| Crystal | Symmetry | Case | Theory | Remark | Result |
|---|---|---|---|---|---|
| NiPd5 | P-62m | - | LDA | - | density of states within about 0.2 eV of the Fermi energy 2.082 states/eV per atom; spin polarisation near the Fermi level -43.31 %; maximum spin magnetic moment on a single atom 0.843 Bohr magnetons |
| Al4Cu5Pt | P3m1 | ε_biax = -2.4% in the (0001) plane | PBEsol | - | density of states within about 0.2 eV of the Fermi energy 0.298 states/eV per atom; energy difference ΔE with respect to the unstrained lattice 14.07 meV/atom; average in-plane stress (tensile positive) -7.382 GPa |
| 1T-S2Ta | - | -2.25% [11-20] uniaxial strain | LDA | - | density of states within about 0.2 eV of the Fermi energy 0.462 states/eV per atom; Fermi velocity averaged over the Fermi surface 5.709 10⁵ m/s |
| GeSeTe | - | free-standing 2D crystal | PBEsol | - | density of states within about 0.2 eV of the Fermi energy 0.579 states/eV per atom |
| AlFeSn | I4mm | - | PBEsol+SOC | - | density of states within about 0.2 eV of the Fermi energy 0.227 states/eV per atom; maximum spin magnetic moment on a single atom 1.172 Bohr magnetons; max. abs. orbital moment on a single atom 0.042 Bohr magnetons |
| epsilon-CW2 | - | ε_biax = -1% in the (11-20) plane | PBEsol | - | density of states within about 0.2 eV of the Fermi energy 0.554 states/eV per atom; energy difference ΔE with respect to the unstrained lattice 5.293 meV/atom; average in-plane stress (tensile positive) -6.566 GPa |
| CaAg6Sn2 | P4/mmm | - | r²SCAN+SOC | - | density of states within about 0.2 eV of the Fermi energy 0.239 states/eV per atom |
| Ge2HgS2Te | P-3m1 | - | LDA (VWN) | - | density of states within about 0.2 eV of the Fermi energy 0.199 states/eV per atom |
| F5In2OW | I4mm | - | SOGGA11 | doubtful: the average over energy may be far from the value at the Fermi level itself, and can even change the other way | density of states within about 0.2 eV of the Fermi energy 0.611 states/eV per atom |
| Cu4IrTi | F-43m | - | r2SCAN | - | density of states within about 0.2 eV of the Fermi energy 0.771 states/eV per atom; G_Hill 67.76 GPa; modulus of elasticity (Hill average) 182.8 GPa; C11 320.3 GPa; C12 142.8 GPa; C44 56.49 GPa |
| CuNiPd2Sn4 | C2/m | +2.4% strain along the [001] axis, no transverse cell relaxation | r2SCAN | - | density of states within about 0.2 eV of the Fermi energy 0.462 states/eV per atom; energy difference ΔE with respect to the unstrained lattice 4.659 meV/atom; uniaxial stress (tension positive) 3.166 GPa |
| LaAu2SbAs | P4/nmm | - | r²SCAN+SOC | - | density of states within about 0.2 eV of the Fermi energy 0.306 states/eV per atom |
| N2Ta2Ti3Zr3 | Fmmm | - | HSE06 | - | density of states within about 0.2 eV of the Fermi energy 0.486 states/eV per atom |
| CrH5Ti | Immm | - | PBEsol | - | density of states within about 0.2 eV of the Fermi energy 0.301 states/eV per atom; maximum spin magnetic moment on a single atom 2.302 Bohr magnetons |
| ZrAu4 | I4/m | +2% biaxial strain in the (001) plane, other dimensions held | PBEsol | - | density of states within about 0.2 eV of the Fermi energy 0.380 states/eV per atom; energy difference ΔE with respect to the unstrained lattice 14.45 meV/atom; average in-plane stress (tensile positive) 6.254 GPa |
| MnP-type IrSi | - | - | LAK | - | density of states within about 0.2 eV of the Fermi energy 0.393 states/eV per atom |
| Ca3Mg | Cmcm | - | r2SCAN | - | density of states within about 0.2 eV of the Fermi energy 1.091 states/eV per atom |
| BaAlO3 | Pm-3m | - | PBEsol | - | density of states within about 0.2 eV of the Fermi energy 0.971 states/eV per atom; G_Hill 65.37 GPa; modulus of elasticity (Hill average) 171.4 GPa; C11 225.4 GPa; C12 114.3 GPa; C44 72.87 GPa |
| In2Ni3Se2 shandite | - | +1% strain along the [1-100] axis, no transverse cell relaxation | LDA | - | density of states within about 0.2 eV of the Fermi energy 0.562 states/eV per atom |
| Pd6SbSc | P4/mmm | ε_biax = +1.2% in the (100) plane | PBEsol | - | density of states within about 0.2 eV of the Fermi energy 0.324 states/eV per atom; energy difference ΔE with respect to the unstrained lattice 4.113 meV/atom; average in-plane stress (tensile positive) 3.526 GPa |
| Pd3SSeTl2 | R3m | - | HSE06 | - | density of states within about 0.2 eV of the Fermi energy 0.403 states/eV per atom; G_Hill 10.44 GPa; modulus of elasticity (Hill average) 29.47 GPa; C11 73.86 GPa; C12 60.73 GPa; C13 39.12 GPa |
| Au2Co2HfZn2Zr | P-4m2 | - | PBEsol | - | density of states within about 0.2 eV of the Fermi energy 0.696 states/eV per atom; spin polarisation near the Fermi level -11.97 %; maximum spin magnetic moment on a single atom 0.826 Bohr magnetons |
| Ir8Ni | I4/mmm | +1.5% [100] uniaxial strain | LDA | - | density of states within about 0.2 eV of the Fermi energy 1.103 states/eV per atom |
| AlAu3Ga4Sr2 | P-4m2 | - | PBEsol | - | density of states within about 0.2 eV of the Fermi energy 0.432 states/eV per atom |
| MoSe4Ti | Cm | - | PBEsol | - | density of states within about 0.2 eV of the Fermi energy 0.610 states/eV per atom |
| NiRu5W2 | Amm2 | ε_biax = +2% in the (001) plane, all other strains zero | MS-B86bl | doubtful: the average over energy may be far from the value at the Fermi level itself, and can even change the other way | density of states within about 0.2 eV of the Fermi energy 0.678 states/eV per atom |
| BrCa2N2 | C2/c | - | r2SCAN | - | density of states within about 0.2 eV of the Fermi energy 0.345 states/eV per atom |
| C3Ge3Si4 | Cm | at p = 16 GPa | r²SCAN+rVV10 | doubtful: the k-mesh, or the interpolation on it, may be too coarse | density of states within about 0.2 eV of the Fermi energy 0.109 states/eV per atom |
| In2CaGe | Fm-3m | on the lattice of Li2CaGe | HSEsol | - | density of states within about 0.2 eV of the Fermi energy 0.352 states/eV per atom; Fermi velocity averaged over the Fermi surface 10.66 10⁵ m/s; C11 115.1 GPa; C12 189.5 GPa; C44 60.94 GPa |
| Co2NiTi | P4/mmm | - | LAK | doubtful | density of states within about 0.2 eV of the Fermi energy 0.411 states/eV per atom; Fermi velocity averaged over the Fermi surface 3.717 10⁵ m/s; spin polarisation near the Fermi level -84.34 %; maximum spin magnetic moment on a single atom 1.474 Bohr magnetons |
| Bi-IV | Cmce | -3% [010] uniaxial strain | optB88-vdW | - | density of states within about 0.2 eV of the Fermi energy 0.553 states/eV per atom |
| MoAs2 | C2/m | +2.4% biaxial strain in the (001) plane | r2SCAN | - | density of states within about 0.2 eV of the Fermi energy 0.407 states/eV per atom; energy difference ΔE with respect to the unstrained lattice 16.05 meV/atom; average in-plane stress (tensile positive) 6.018 GPa |